First-principles data

Compound, Space group, Theory, Result
HfSnO4, "Cmmm, no. 65", r²SCAN shifted to the HSE06 gap, n(0) 1.97; ion-clamped dielectric constant 3.87; refractive index at a wavelength of 589 nm 2.00; birefringence Δn at long wavelengths 0.105; Δn(589 nm) 0.107; reciprocal dispersive power 43
PuFeAl, "C2/m, no. 12", DFT-r2SCAN, DOS(EF) (with SOC) 0.79 per eV per atom